Simulation summary

Compound	Symmetry	Case	Theory	Remark	Result
bare (110) face of tungsten	-	reaction Hf(NMe2)4 → C8H23HfN4* + H* (by C-H scission; Hf(NMe2)4 = tetrakis(dimethylamido)hafnium) at a full inhibitor layer of methoxytrimethylsilane (bound by SiMe3(OMe) → SiC4H11O* + ½ H2; 2.7 per nm²), less one molecule per cell,, surface cell area 1.48 nm²	r²SCAN+rVV10	not checked against measurements	transition-state energy relative to the separated reactants -0.53 eV; surface reaction barrier starting from the adsorbed state 0.58 eV; increase in TS energy caused by the inhibitor, relative to the uninhibited surface, each at its best site 3.09 eV; reaction energy from the separated reactants to the adsorbed products -1.96 eV
wurtzite GaN	P6_3mc	Fe_Ga center, total magnetic moment 5 μB for q = 0 and 4 μB for q = -1	HISS	this level is far from its measurements; such values missed their lab check	0 K emission peak width (FWHM) for capture of a CBM electron by the 0 charge state 0.50 eV; emission FWHM at 0 K for hole capture in charge state -1 0.50 eV
conversion of Si(OH)(NH2)2(NHSiH3) and H2O to SiH3(NH2) and Si(OH)2(NH2)2 in an aqueous medium	-	in pure water, 1 M undissociated molecules, continuum solvation only	ωB97M-V/SMD//B3LYP-D4	checked against only a few measurements	ΔrG(25 °C) -39.7 kJ/mol; reaction electronic energy -24.9 kJ/mol
low-cristobalite SiO2 (101) facet terminated by single silanols at 4.9/nm²	-	Si atom (in a molecule with no bond to the surface; bonded to 4 O) of intact adsorbed Si(OEt)4, adsorbate coverage of 0.61 per nm²	r²SCAN on r²SCAN+rVV10 geometries	-	net Bader charge of the silicon atom in the ground state 3.20 e; Bader charge on Si in the core-hole state, including the charge of the hole 3.41 e; change in adsorbate Bader electron population from the ground state to the core-hole state (overestimates electron transfer) 0.07
gaseous Li(Me-amd)	-	name: (N,N'-dimethylacetamidinato)lithium	ωB97M-V without VV10//ωB97X-D3(BJ)	not checked against measurements	mean static electronic polarizability ⟨α⟩ 11.8 Å^3
Si substituting for W at the (112)[1-10] symmetric tilt grain boundary in C11b WSi2	-	most stable site, one antisite atom per 0.82 nm²	DFT (r2SCAN)	-	shortest Si-Si bond length at the antisite atom 2.41 Å; shortest Si-W bond length at the antisite atom 2.45 Å; Voronoi-partitioned volume per atom for the Si antisite atom 15.6 Å^3
low-density amorphous structure of InGaZnO4 at 4.75 grams per cubic centimetre	-	In atom (neighbours O at 2.14, 2.14, 2.15, 2.19, 2.23 and 2.48 Å; nearest metal Ga at 3.09 Å; 3.83 Å from the defect) at an O vacancy holding one H (charge 0; as H on metal; the missing O was bonded to 2 Ga and 1 Zn; nearest metals Zn at 1.7 Å, Ga at 1.7 Å, Ga at 2.7 Å, Ga at 3.6 Å and In at 3.8 Å)	LAK on r²SCAN geometries	a learned potential made the glass; it may ionize in a larger cell; this form is never the stable one in HSE06	s contribution to the local spin moment in the PAW sphere 0.005 electrons; p component of the local spin magnetization in the PAW sphere 0.002 electrons; d-orbital spin population in the atom's PAW sphere 0.001 electrons
SiCH2CHCH2 adsorbed on RhSi(011) (MnP type, b < a < c setting) with Si termination	-	-	rev-vdW-DF2	-	d(C_ads–Si_surf), shortest 2.01 Å; d(Si_ads–Rh_surf), shortest 2.45 Å; minimum Si-Si bond length between adsorbate and surface 2.53 Å; maximum C–H bond distance in the adsorbate 1.10 Å; d_max(C-C) within the adsorbate 1.44 Å; C–Si bond distance in the adsorbate 2.14 Å